DFT results

Q: What does PBE0 give for WMoCuLi2O8 [P1, triclinic] (remark: doubtful: it includes the strain energy of another functional's geometry)?
A: The ΔH_mix relative to Li2CuW2O8 (P-1) and Li2CuMo2O8 (P-1) is 1.659 meV atom⁻¹.